DFT results

| Crystal | Symmetry | System | Theory | Result |
|---|---|---|---|---|
| In$_{5}$GaN$_{6}$ | P3m1 | +1% uniaxial strain along [0001] | DFT (LDA) | V/N 14.7 Å³ per atom |
| RuCoPdSi6 | P3m1 | - | PET-OMat-S (machine-learned potential) | elastic tensor component C$_{44}$ 56.18 GPa; Hill-averaged Poisson ratio 0.373; longitudinal sound speed in the polycrystalline material 6.067 km/s; v$_{t}$ (polycrystal) 2.730 km/s; θ$_{D}$^el 374.1 K |